First-principles data

Al2SbBi (I-42d) was studied in DFT (PBEsol), where its V/N equals 31 A^3/atom.

Sr2Bi2O2S3 (C2/m) was studied in HSE06 hybrid DFT, where its V/N equals 23 A^3/atom.

SrNi2Ga2 (Fddd) was studied in r2SCAN+rVV10, where its V/N equals 18 A^3/atom.

Co3PtAl4 (R3) was studied in DFT (PBEsol), where its V/N equals 12 A^3/atom.

Lu2NbVO8 (C2) was studied in DFT (PBEsol), where its V/N equals 12 A^3/atom.

Within DFT (PBEsol), Hf3C2N (C2/m) is found to have a V/N of 12 A^3/atom.

ZrTiTa2Ge2 (Cmcm) was studied in SOGGA11, where its V/N equals 19 A^3/atom.

Cu2ZnSiTe4 (P1) was studied in r2SCAN meta-GGA, where its V/N equals 27 A^3/atom.

ZrTi3Fe4H4 (Fmm2) was studied in r2SCAN+rVV10 (remark: doubtful: the cells may be in different spin or electronic states, so their differences needn't come from the stated change), where its V/N equals 10 A^3/atom.

Within r2SCAN meta-GGA, Ir2O2F3 (C2/c) is found to have a V/N of 11 A^3/atom.

Within DFT (PBEsol), Ru4Co4NiRh3 (Fmm2) is found to have a V/N of 12 A^3/atom.

Pd2Cd5In (P3m1) was studied in DFT (PBEsol), where its V/N equals 19 A^3/atom.

Within r2SCAN meta-GGA, Ta2TiMo5 (Fmmm) is found to have a V/N of 16 A^3/atom.

Within DFT (PBEsol), In2Ga2AlSb5 (I-4m2) is found to have a V/N of 31 A^3/atom.

Within r2SCAN+D3(BJ)-ATM, Au4In2SnSb (Pmm2) is found to have a V/N of 22 A^3/atom.

BaYSe2H (P4/mmm) was studied in r2SCAN meta-GGA, where its V/N equals 27 A^3/atom.